First-principles data

Task: estimate the r2SCAN meta-GGA result for HfMnAl (Amm2).
Answer: volume 17 Å³ per atom

When Na2SnF6 (tetragonal) is measured, the density is 3.64 g/cm³.
Task: estimate the r2SCAN meta-GGA result for tetragonal sodium hexafluorostannate(IV) (#136).
Answer: density 3.61 g/cm³, energy above competing phases -61 meV/atom and cohesive energy 4.13 eV/atom

Q: What does the RPA on the volume (on r²SCAN's orbitals) give for RaMn2As2 (I4/mmm)?
A: The volume by the RPA is 24.41 Å³ per atom.

Q: What does r2SCAN meta-GGA give for monoclinic EuSnI4 (#10)?
A: The volume is 45 Å³ per atom.

Task: estimate the HSE06 hybrid DFT result for monoclinic PbZrO4 (#13).
Answer: calculated band gap 3.3 eV

Q: What does r2SCAN meta-GGA give for trigonal ZrTa2C3 (#164)?
A: The density is 11.59 g/cm³, the energy above competing phases is -1 meV/atom, the cohesive energy is 8.24 eV/atom and the states at Fermi level is 0.26 per eV per atom.

Q: What does r2SCAN meta-GGA give for TlFe(BO3)2 (R-3)?
A: The density is 6.16 g/cm³, the energy above competing phases is -2 meV/atom and the cohesive energy is 5.53 eV/atom.

Q: What does HSE06 hybrid DFT give for monoclinic SrBi2W4O16 (#15)?
A: The calculated least direct gap is 4.43 eV.